Simulation summary

Crystal  Case  Functional  Length of the newly formed Si-C bond in the product [Å]  Length of the newly formed Cl-Si bond in the product [Å]
stepped (0001) surface of 4H-SiC (bilayer step height), all other surface sites capped by H  reaction SiHCl3(g) → SiHCl2* + Cl* (dissociative adsorption; SiHCl2 goes to the C atom and Cl to the Si atom) at an atom of a step's edge and a top atom bonded to it (bare C and bare Si), 2.62 nm² supercell  r²SCAN+rVV10  1.91  2.08